Computed values

1. C1 Cr1 Fe2 Sn1 [P4/mmm], +1% biaxial strain in the (001) plane: GGA-PBEsol (remark: doubtful) E_MCA (positive: easy axis, negative: easy plane) 0.030 meV per atom, magnetocrystalline anisotropy energy density (positive for an easy axis) 0.409 MJ/m³
2. Co2 Ni3 W2 [Cmmm]: GGA-PBEsol density of electronic states g(E) within roughly 0.2 eV on either side of the Fermi level 1.085 states/eV per atom, spin polarization around the Fermi energy -13.67 %, largest on-site spin moment 1.431 μ_B